Simulation summary

* Sr2YAlTe5 (Cmc21): r²SCAN + spin-orbit coupling r2SCAN gap with the coupling 1.22 eV